Computed values

- clean NiSi(010) surface (indexed in Pnma with b as the shortest axis), surface Ni atom (bonded to 4 Si, and to Cl of the adsorbate; 0.2 Å above the adsorbate-free surface's top heavy atom) beside reacted SiMe2Cl2 (split into C2H6ClSi (on Ni and Si) and Cl (on Si)), surface concentration Γ = 0.89 nm⁻²: PBEsol ΔSCF on r2SCAN+rVV10 geometries (remark: its lab check passed, but had no case like this; the thin slab distorts; the surface is metastable, as it has a lower form; other products may be lower) Ni 2p3/2 BE shift from the substrate signal -0.88 eV